Simulation summary

With r2SCAN, we obtain for a neutral S vacancy (V_S) (site 6 of 7) in monoclinic magnesium cadmium zinc sulfide (MgCd2Zn4S7) [#8] (calculated in a cell of 28 atoms) a calculated widest gap in the density of states around EF of 2.141 eV and a calculated energy gap between occupied and unoccupied states of 2.141 eV.